First-principles data

r2SCAN run on Al2Ca3Ga3 in Cmcm finished: principal component of the electric field gradient at the aluminum site = 0.85 ×10²¹ V/m², electric field gradient asymmetry η at the aluminum nucleus = 0.90, magnitude of e²qQ/h at the Al site = 3.01 MHz, highest pure quadrupole resonance frequency of aluminum = 0.809 MHz
r2SCAN run on BeFe2Ti3 in P4/mmm finished: principal component of the electric field gradient at the iron site = -0.26 ×10²¹ V/m², electric field gradient asymmetry η at the iron nucleus = 0.00, principal component of the electric field gradient at the beryllium site = 0.11 ×10²¹ V/m², electric field gradient asymmetry η at the beryllium nucleus = 0.00, magnitude of e²qQ/h at the Be site = 0.141 MHz, highest pure quadrupole resonance frequency of beryllium = 0.071 MHz
r2SCAN+rVV10 run on HfTe6Tl2U2 in C2/m finished: principal component of the electric field gradient at the thallium site = -3.38 ×10²¹ V/m², electric field gradient asymmetry η at the thallium nucleus = 0.22, principal component of the electric field gradient at the hafnium site = -5.81 ×10²¹ V/m², electric field gradient asymmetry η at the hafnium nucleus = 0.29, magnitude of e²qQ/h at the Hf site = 474 MHz, highest pure quadrupole resonance frequency of hafnium = 101 MHz
r2SCAN run on RhBiSb in P21/c finished: principal component of the electric field gradient at the antimony site = -20.8 ×10²¹ V/m², electric field gradient asymmetry η at the antimony nucleus = 0.57, magnitude of e²qQ/h at the Sb site = 273 MHz, highest pure quadrupole resonance frequency of antimony = 77.7 MHz